DFT (PBEsol) predicts that a two-dimensional (2D) nanosheet of Ga2TeS (remark: doubtful) has a valence band maximum below the vacuum level of 4.75 eV.
HSE06 hybrid DFT predicts that a (100) thin film of YbRu2Si2 (~8 Å thick, outermost Ru replaced by Fe) has a degree of spin polarisation around EF of -23.41 % and a largest single-site spin moment (m_max) of 2.760 μB.
r2SCAN meta-GGA predicts that a neutral missing Al atom (V_{Al}) in rhombohedral AlSnS2 (R-3m) (vs. pure elements, 28 atoms/cell) has a ΔEf of 3.41 eV.
DFT-LDA gives a (001)-oriented surface of rocksalt ScAs (Fm-3m) (d_slab = 10.8 Å) a WF of 4.56 eV.
DFT (PBEsol) gives CoIrPt2Si2 (P-4m2) a calculated energy gap of 0.00 eV.
BEEF-vdW predicts that a (010)-oriented surface of orthorhombic Nb5Al (Cmmm) (d_slab = 20.4 Å) has a WF of 4.90 eV.
r2SCAN meta-GGA gives a neutral Ti-on-Pt antisite (next to 6 Ni, 2 Pt and 4 Ti) in Ti2Pt3Ni3 (Pmmm) (32-atom cell, from the pure elements) a ΔEf of 1.37 eV.
rev-vdW-DF2 predicts that a substitutional Sn impurity at the Bi site (Sn_{Bi}) in trigonal Hf6VBi2 (P31m) (1 out of 6) (remark: doubtful: it includes the strain energy of another functional's geometry) has a substitution energy E_sub of -0.52 eV.
PBEsol+DMFT predicts that Cr5Al (Cmmm) has a largest local d moment surviving at long times in the paramagnet of 0.702 μB, a largest instantaneous d-electron local moment of 2.103 μB and a mass enhancement m*/m of 1.561.
HSE06 hybrid DFT predicts that orthorhombic CaMgCu (Pbcm) has an average DOS within approximately ±0.4 eV of the Fermi level of 0.439 states/eV per atom.
r2SCAN meta-GGA predicts that MgTi2C (P63/mmc) has a length of lattice vector a of 3.092 Å and a lattice parameter c of 14.93 Å.
DFT (PBEsol) predicts that a (010) thin film of CuInS2 (approximately 8 Å thick, indexed in the ordered unit cell, with Te on the outermost S sites) has an average distance from each atom to its closest neighbor of 2.342 Å, a geometric thickness (center to center of the outermost atoms) of 7.179 Å and a nearest-neighbor distance between a substituted site and the rest of the film of 2.501 Å.
DFT-LDA predicts that a two-dimensional (2D) nanosheet of monoclinic ZrNb2Te6 (C2/m) (2 layers thick) has a WF of 4.99 eV.
r2SCAN meta-GGA gives a (100)-oriented surface of tetragonal Hf4Ru3Ir (I4/mmm) (d_slab = 9.1 Å) a surface energy of 2.17 J m-2.
HSE06 hybrid DFT predicts that a neutral missing Al atom (V_{Al}) (next to 10 Al and 2 Cu) in triclinic CuAl7 (P1) (32-atom supercell, Al-rich conditions) (remark: doubtful: it includes the strain energy of another functional's geometry) has a ΔEf of 0.70 eV.
PET-OMat-S+D3(BJ) (machine-learned potential) predicts that monoclinic Bi3SbS2Se2Te2 (Pm) has a bulk modulus K of 34 GPa.
HSE06 hybrid DFT gives a neutral missing Se atom (V_{Se}) (site 2 of 3) in monoclinic Pb7S4Se3 (Cm) (vs. pure elements, 42 atoms/cell) (remark: doubtful: it includes the strain energy of another functional's geometry) a ΔEf of 2.42 eV.
TM gives a neutral O interstitial in BaAuSn (Imm2) (24-atom cell) an average DOS within approximately ±0.4 eV of the Fermi level of 0.314 states/eV per atom.
r²SCAN+D3(BJ) predicts that the (11-20) surface of MgCd2ZnSe4 (P3m1) (10.5 Å film) (remark: doubtful: it includes the strain energy of another functional's geometry) has a surface energy of 0.47 J m-2.
HISS predicts that the (110) surface of CaLa4Ag5 (P4/mmm) (7.8 Å film) has a WF of 2.94 eV.
EAM (force field) predicts that the (110) surface of Fe4Co3Pd (I41/amd) (4.1 Å film) has a surface energy of 1.70 J m-2.
BEEF-vdW predicts that a neutral missing U atom (V_{U}) in trigonal U2N2Te (P-3m1) (vs. pure elements, 30 atoms/cell) (remark: doubtful: it includes the strain energy of another functional's geometry) has a ΔEf of 3.69 eV.
PET-OMAD-S (machine-learned potential) predicts that orthorhombic Ru2InPb3 (Fmmm) has a ΔEf of 0.36 eV/atom.
r2SCAN meta-GGA predicts that a neutral O vacancy (site 2 of 4) in Al2TaNbO8 (C2) (24-atom cell) has a mean radial shift ⟨Δr⟩ of the defect's first neighbours (negative if inward) of -0.061 Å and a maximum change in position of a host atom of 0.334 Å.